[r2SCAN] MgWRu2 (P4/mmm): volume = 14.9 Å³ per atom
[r2SCAN+rVV10] NiZrO3 (R-3), +1.5% biaxial strain in the (10-10) plane: volume = 11.4 Å³ per atom